Computed values

| Compound | Space group | System | Theory | Remark | Formation energy of the most stable exchange antisite pair [eV] |
|---|---|---|---|---|---|
| Zr3Cu4Si2 | P-62m | - | r2SCAN | - | 0.93 |
| Ba3Bi2Se6 | C2/m | - | r2SCAN | - | 0.12 |
| tetragonal ZrNiAu | #107 | elements: metals | r2SCAN | - | 0.27 |
| tetragonal TlLaTe₄ | #125 | - | r2SCAN | - | 1.06 |
| Na2MgSiO4 | Pc | - | r2SCAN | - | 1.25 |
| cubic ZnBe₃Te₄ | #215 | - | r2SCAN | - | -0.09 |
| Zr6PtBi2 | P-62m | - | r2SCAN | - | 1.88 |
| normal spinel Mg₂SnO₄ | - | - | r2SCAN | - | 1.59 |
| Cu2ZnSiS4 | Pc | - | r2SCAN | - | 0.25 |
| Ta8Fe | R-3 | elements: metals | r2SCAN | - | -0.28 |
| orthorhombic Ho₄OsTe | #62 | - | r2SCAN+rVV10 | - | 1.81 |
| orthorhombic TiCu₃Al | #63 | - | r2SCAN | - | 0.65 |
| cubic Fe₁₃Co₃ | #221 | elements: metals | r2SCAN | - | -0.18 |
| Mn6Fe7 | R3m | elements: metals | r2SCAN | - | -0.55 |
| monoclinic BaGaN | #12 | - | r2SCAN | - | 4.09 |
| hexagonal Zr₂N₂Te | #194 | - | r2SCAN | another defect is cheaper | 9.50 |